low-density amorphous structure of InGaZnO4 at 5.24 grams per cubic centimetre, H atom (of a hydroxyl; nearest O at 0.978 and 1.82 Å; its O has Zn at 1.97 Å (which has 5 O), In at 2.14 Å (6 O)) at interstitial H (charge -1; as a hydroxyl; nearest metals Zn at 2.5 Å, In at 2.7 Å, In at 2.9 Å, Zn at 3.0 Å and In at 3.4 Å) | HSE06 on r²SCAN geometries (remark: such values missed their lab check, which had only other elements; a learned potential made the glass; the structure isn't a minimum in HSE06; it may ionize in a larger cell; metals trap two of the electrons, and in HSE06 such forms are almost never as stable as charge +1) | ²H quadrupole coupling C_Q (eQV_zz/h): 0.254 MHz | electric-field-gradient (EFG) asymmetry η: 0.08